Computed values

[DFT-LDA] Ca2VO4 (space group I4/mmm) (remark: doubtful: it includes the strain energy of another functional's geometry): enthalpy of formation = -3.18 eV atom⁻¹